Simulation summary

* decomposition of surface-bound CH2CHCHCH2 to surface-bound CH2CHCCH2 and H on Rh(211) with 5.6 coadsorbed O atoms per nm², 1.07 nm² cell: optB88-vdW//rev-vdW-DF2 (remark: the same calculation in rev-vdW-DF2 missed its lab check on clean surfaces' barriers; the layer rearranges into a higher form than its reference, and a lower one may exist; the search may have missed a lower arrangement of the layer; any barrier to entering the layer is left out) transition-state energy relative to the gas-phase reactant -0.89 eV
* the reaction CH3CH2I* → CH2CH2I* + H* on Mo(110) precovered with 1.7 PhEt per nm², 1.75 nm² cell, PhEt: ethylbenzene: optB88-vdW//rev-vdW-DF2 (remark: the same calculation in rev-vdW-DF2 missed its lab check on clean surfaces' barriers; the layer rearranges into a higher form than its reference, and a lower one may exist; the search may have missed a lower arrangement of the layer; any barrier to entering the layer is left out; the saddle is mainly another motion than the bond's breaking; a reactant or product has no intact minimum; further bonds break past the saddle) transition-state energy relative to the gas-phase reactant -1.06 eV
* reaction Ru(cymene)(tmm)* → Ru(tmm)* + cymene* on Ru(0001) precovered with 5.0 H per nm², 1.59 nm² cell, cymene: p-cymene, tmm: trimethylenemethane: optB88-vdW//rev-vdW-DF2 (remark: the same calculation in rev-vdW-DF2 missed its lab check on clean surfaces' barriers; the search may have missed a lower arrangement of the layer; any barrier to entering the layer is left out; the saddle is mainly another motion than the bond's breaking) transition-state energy relative to the gas-phase reactant -0.70 eV
* H2O2* → 2 OH* at an Ir(111) surface covered beforehand by 1.9 (EtCp) per square nanometre, 1.61 nm² cell: rev-vdW-DF2 (remark: this method missed its lab check on clean surfaces' barriers; any barrier to entering the layer is left out) transition-state energy relative to the gas-phase reactant -0.70 eV